Crystal	Space group	Case	Functional	Remark	Result
alpha-quartz SiO2	P3221	Al on Si's site next to As on Si's site, charge +1, spin 1/2, about C1 symmetry, nucleus: O with 2 Si at 1.59 to 1.63 Å, 2.58 Å from the atom with the most spin	HSE06	HSE06, which gave the structure, may spread the hole too far	site-projected net spin of p character (PAW sphere) 0.069 electrons
β-Si3N4(0001) with 6.0 OH and 6.0 NH per nm²	-	pyridine adsorbed, 1.50 nm² cell	rev-vdW-DF2//r²SCAN+rVV10	not checked against measurements; the slab has a lower form	molecular adsorption energy (negative if bound) -0.77 eV
amorphous In-Ga oxide (In:Ga = 3:1)	-	O atom (of those within 4 Å) whose 1s level changes most at an O vacancy (charge +2)	HSE06 on r²SCAN geometries	such values missed their lab check; a learned potential made the glass; some sites include a lasting rearrangement of the glass	size of the quadrupole coupling C_Q of ¹⁷O (mean over the 4 sites where it's bonded to 4 In) 3.21 MHz
NiSi2 (nickel disilicide)	#225	free-standing 1.24 nm thick (111) film, 12-atomic-layer slab, Si-terminated on both sides, unrelaxed spacing of 0.78 Å to the subsurface Ni layer, ordered H adlayer of 8 atoms/nm² on the top surface	r2SCAN	-	adsorption height of H relative to the highest film atom 1.49 Å; closest contact distance from adsorbed hydrogen to any silicon atom 1.49 Å
amorphous In-Ga-Zn oxide (In:Ga:Zn = 3:1:2)	-	O atom (of a hydroxyl; neighbours In at 2.13 Å (which has 5 O), In at 2.16 Å (6 O); H at 0.973 Å; 0.97 Å from the defect) at interstitial H (charge +1; as a hydroxyl; nearest metals In at 2.6 Å, In at 2.7 Å, Ga at 2.9 Å, In at 3.0 Å and Ga at 3.1 Å), 1 eV broadening, energy scale calibrated to ZnO's measured peak	r²SCAN with half a core hole	not checked against measurements; a learned potential made the glass	O K-edge absorption intensity at the top of peak 1 of 2 (as a cross section) 1.24 Mb; absolute height of the 2nd of 2 peaks in the oxygen K-edge absorption spectrum 0.42 Mb
a shorted capacitor of wurtzite AlN (0001) between Mo(110) electrodes	-	12 cation planes thick, bcc Mo strained to fit the film, abrupt single-domain model, planes counted from the interface that the polarization points away from	r²SCAN+rVV10	not checked against measurements	cation–anion polar displacement along the film normal in cation plane 1 0.60 Å; cation–anion polar displacement along the film normal in cation plane 2 0.59 Å; cation–anion polar displacement along the film normal in cation plane 3 0.59 Å; cation–anion polar displacement along the film normal in cation plane 4 0.59 Å; cation–anion polar displacement along the film normal in cation plane 5 0.59 Å; cation–anion polar displacement along the film normal in cation plane 6 0.60 Å
rutile GeO2	P42/mnm	S on O's site	G0W0 from r²SCAN + r²SCAN relaxation energies	the host's gap may be too narrow; not converged with the cell's size; not checked against measurements	(2+/+) defect level above the top of the valence band 1.00 eV; (+/0) defect level above the top of the valence band 1.46 eV
amorphous Ga-Zn oxide (Ga:Zn = 2:1)	-	H atom (neighbours Ga at 1.73 Å (which has 3 O), Zn at 1.83 Å (3 O), Ga at 2.13 Å (4 O); nearest O at 2.46 and 2.62 Å; H at 1.77 Å) at an O vacancy holding two H (charge +1; as two H on metals; the missing O was bonded to 2 Ga and 1 Zn; nearest metals Zn at 1.8 Å, Ga at 1.9 Å, Ga at 2.2 Å, Ga at 3.0 Å and Ga at 3.3 Å)	r2SCAN	a learned potential made the glass; the structure isn't a minimum in HSE06; this form is never the stable one in HSE06	¹H isotropic hyperfine coupling constant 464 MHz; smallest-magnitude principal value of the ¹H hyperfine tensor 460 MHz; ¹H A-tensor principal value (middle by absolute value) 460 MHz; largest-magnitude principal value of the ¹H hyperfine tensor 473 MHz